First-principles data

PBE gives SrCaTi2O6 in I-42m a unit cell dimension a of 5.474 Å and a unit-cell parameter c of 7.882 Å. HSE03 predicts that a two-dimensional (2D) nanosheet of O2 S2 Se2 Sn3 has an E_vac − E_VBM of 6.74 eV. optB88-vdW gives Ag1 Li2 P1 in P63/mmc a DOS near E_F (about ±0.4 eV) of 0.054 states/eV per atom. LDA gives O5 W1 Zr1 in Cc a conduction-band effective mass of 1.17 m₀.